Simulation summary

Compound, System, Method, Remark, Result
gaseous InClI, name: chloroiodoindium, ωB97M-V//ωB97X-D3(BJ), not checked against measurements, vertical ionization energy 8.55 eV; AIE 7.71 eV; adiabatic electron affinity Eea 3.30 eV
gaseous AsH2(NEt2), name: (diethylamino)arsine, ωB97M-V//ωB97X-D3(BJ), not checked against measurements, vertical ionization energy 8.22 eV
gaseous SiF(NMe2)3, name: tris(dimethylamino)fluorosilane, PBE0-D3(BJ)//ωB97X-D3(BJ), not checked against measurements, vertical ionization energy 7.96 eV; AIE 7.29 eV
gaseous GeH2(OMe)2, name: dimethoxygermane, r2SCAN-D4//ωB97X-D3(BJ), not checked against measurements, vertical ionization energy 9.57 eV; AIE 9.27 eV
gaseous RhF(CO)3, name: tricarbonylfluororhodium, PBE0-D3(BJ)//ωB97X-D3(BJ), not checked against measurements, vertical ionization energy 9.25 eV; AIE 9.08 eV; vertical electron affinity 1.10 eV; adiabatic electron affinity Eea 1.41 eV; vertical detachment energy of the anion 2.14 eV
gaseous W(CO)5, name: pentacarbonyltungsten, B2GP-PLYP-D3(BJ)//ωB97X-D3(BJ), not checked against measurements, vertical ionization energy 8.45 eV; AIE 8.39 eV; vertical electron affinity 1.90 eV; adiabatic electron affinity Eea 2.16 eV; vertical detachment energy of the anion 2.27 eV
gaseous InHMe, name: hydrido(methyl)indium, CCSD(T)//ωB97X-D3(BJ), not checked against measurements, vertical ionization energy 7.14 eV; AIE 6.24 eV; vertical electron affinity 0.89 eV; adiabatic electron affinity Eea 1.33 eV; vertical detachment energy of the anion 1.59 eV
gaseous WO2I2, name: diiododioxotungsten, ωB97M-V//ωB97X-D3(BJ), not checked against measurements, vertical ionization energy 10.14 eV; AIE 10.14 eV; adiabatic electron affinity Eea 2.65 eV
gaseous HOCO, name: hydroxyformyl radical, PBE0-D3(BJ)//ωB97X-D3(BJ), not checked against measurements, vertical ionization energy 10.31 eV; vertical electron affinity 0.78 eV; vertical detachment energy of the anion 1.93 eV
gaseous BiCl2, name: bismuth dichloride, ωB97M-V//ωB97X-D3(BJ), not checked against measurements, vertical ionization energy 8.47 eV; AIE 8.39 eV; vertical electron affinity 2.01 eV; adiabatic electron affinity Eea 2.38 eV; vertical detachment energy of the anion 3.49 eV
gaseous Ir(CO)(CNMe), name: carbonyl(methyl isocyanide)iridium, PBE0-D3(BJ)//ωB97X-D3(BJ), not checked against measurements, vertical ionization energy 7.38 eV; adiabatic electron affinity Eea 1.46 eV; vertical detachment energy of the anion 2.37 eV
gaseous AlH(OSiH3), name: hydrido(siloxo)aluminium, r2SCAN-D4//ωB97X-D3(BJ), not checked against measurements, vertical ionization energy 8.03 eV; AIE 7.17 eV; vertical electron affinity 0.79 eV; adiabatic electron affinity Eea 1.18 eV; vertical detachment energy of the anion 1.67 eV